NiGeTeO6 (P42nm)
functional: r²SCAN+U
K_0: 212 GPa

Cu5Pd5Ca2 (Pmmm, #47)
functional: r²SCAN
remark: 36% if the elements aren't told apart
Wulff area ratio A_{hkl}/A_total for the dominant form: 24 %

AlY3Se6 (Cmc2_1, #36)
functional: r²SCAN
enthalpy of formation: -1.89 eV/atom

Pd3Al (Pm-3m)
functional: r²SCAN
enthalpy of formation: -0.60 eV/atom